Compound; Symmetry; Case; Theory; Remark; Result; expt.
monoclinic lanthanum lutetium niobium oxide (LaLuNb2O8); P2, monoclinic; substitutional F impurity at the O site (F_O) (site 1 of 4), 1 in 16; HSE06; doubtful: two programs disagree under PBEsol; "computed largest eigenvalue gap in the neighborhood of the Fermi level 3.227 eV; M_tot per cell 1 μ_B; max. atomic spin moment m_s 0.473 μ_B"; -
rhombohedral rubidium magnesium antimonide (RbMg4Sb3); R-3m, rhombohedral; neutral Rb vacancy (V_Rb), 32-atom cell; r2SCAN; -; "computed largest eigenvalue gap in the neighborhood of the Fermi level 1.000 eV; computed HOMO-LUMO energy gap ΔE_HL 0.000 eV"; -
monoclinic ordered Hf0.75Ti0.25S2; P2, monoclinic; substitutional Lu impurity at the Hf site (Lu_Hf) (site 2 of 3), 1 in 6; MS0; -; "computed largest eigenvalue gap in the neighborhood of the Fermi level 1.021 eV; computed HOMO-LUMO energy gap ΔE_HL 0.000 eV"; -
stannite Cu2HgSnSe4; I-42m, tetragonal; substitutional Te impurity at the Se site (Te_Se), 1 in 16; HSE06; -; "computed largest eigenvalue gap in the neighborhood of the Fermi level 0.359 eV; computed HOMO-LUMO energy gap ΔE_HL 0.359 eV"; undoped Cu2HgSnSe4 (stannite, I-42m): band gap 0.17 eV (300 K, direct)
trigonal ordered W0.5Mo0.5AsBr; P3m1, trigonal; substitutional S impurity at the Br site (S_Br) (next to 3 Mo), 1 in 8; HSE06+D3(BJ); -; "computed largest eigenvalue gap in the neighborhood of the Fermi level 0.604 eV; computed HOMO-LUMO energy gap ΔE_HL 0.000 eV"; -
hexagonal potassium copper telluride (KCuTe); P63/mmc, hexagonal; neutral He interstitial (He_i), 24-atom cell; HSE06; -; "computed largest eigenvalue gap in the neighborhood of the Fermi level 1.720 eV; computed HOMO-LUMO energy gap ΔE_HL 1.720 eV"; -
monoclinic magnesium manganese sulfide (Mg5MnS6); C2/m, monoclinic; -; PBEsol+U; -; "computed largest eigenvalue gap in the neighborhood of the Fermi level 2.124 eV; computed HOMO-LUMO energy gap ΔE_HL 2.124 eV"; -
orthorhombic magnesium sesquicarbide; Pnnm, orthorhombic; substitutional Fe impurity at the Mg site (Fe_Mg), 1 in 16; HSE06; -; "computed largest eigenvalue gap in the neighborhood of the Fermi level 2.046 eV; computed HOMO-LUMO energy gap ΔE_HL 2.046 eV; M_tot per cell 4 μ_B; max. atomic spin moment m_s 3.431 μ_B"; -
triclinic NbSe2IBr; P-1, triclinic; substitutional S impurity at the I site (S_I), 1 in 6; HSE06+D3(BJ); -; "computed largest eigenvalue gap in the neighborhood of the Fermi level 0.935 eV; computed HOMO-LUMO energy gap ΔE_HL 0.935 eV; M_tot per cell 1 μ_B; max. atomic spin moment m_s 0.502 μ_B"; -
rhombohedral magnesium zinc oxide (Mg4Zn3O7); R3, rhombohedral; -; DSH; -; "computed largest eigenvalue gap in the neighborhood of the Fermi level 5.690 eV; computed HOMO-LUMO energy gap ΔE_HL 5.690 eV"; -
orthorhombic mercury selenide; Pnma, orthorhombic; -; PBE0; -; "computed largest eigenvalue gap in the neighborhood of the Fermi level 1.534 eV; computed HOMO-LUMO energy gap ΔE_HL 1.534 eV"; HgSe (F-43m): band gap 0.0 eV (zero-gap material)
tetragonal sodium neptunium oxide (Na4NpO5); I4/m, tetragonal; substitutional F impurity at the O site (F_O) (6-fold site), 1 in 15; DD-RSH-CAM; doubtful; computed largest eigenvalue gap in the neighborhood of the Fermi level 3.696 eV; -